First-principles data

compound & symmetry & system & functional & remark & result \\
\hline
triclinic Ca₂MoN₃ & No. 2 & for T = 300 K & r2SCAN & - & lattice component of thermal conductivity (κl) 3.6 W m-1 K-1; lattice thermal conductivity κl in the absence of isotopic disorder 3.6 W m-1 K-1; κph with boundary scattering for 100 nm grains 2.8 W m-1 K-1; phononic thermal diffusivity 1.7 mm²/s; isochoric heat capacity Cv 2.17 MJ/(m³ K); heat-capacity-weighted anharmonic linewidth-to-frequency ratio in percent 2.8 \\
Chevrel phase CeMo₆S₈ & - & for T = 300 K & r2SCAN & metallic, and in good metals electrons carry most of the heat; the lattice part leaves out scattering by electrons, so may be too high & a-axis lattice thermal conductivity 3.2 W m-1 K-1; lattice thermal conductivity along the b axis 3.2 W m-1 K-1; c-axis phonon thermal conductivity kph 4.4 W m-1 K-1 \\
saltonseaite (K₃NaMnCl₆) & - & for T = 300 K & r²SCAN+U+rVV10 & - & a-axis lattice thermal conductivity 0.79 W m-1 K-1; lattice thermal conductivity along the b axis 0.79 W m-1 K-1; c-axis phonon thermal conductivity kph 0.99 W m-1 K-1 \\
Ba2MnZrSe5 & Cmc21 & at 600 K & r²SCAN+rVV10 & - & lattice component of thermal conductivity (κl) 0.72 W m-1 K-1; lattice thermal conductivity κl in the absence of isotopic disorder 0.72 W m-1 K-1; κph with boundary scattering for 100 nm grains 0.64 W m-1 K-1; phononic thermal diffusivity 0.49 mm²/s; isochoric heat capacity Cv 1.46 MJ/(m³ K); heat-capacity-weighted anharmonic linewidth-to-frequency ratio in percent 6.7 \\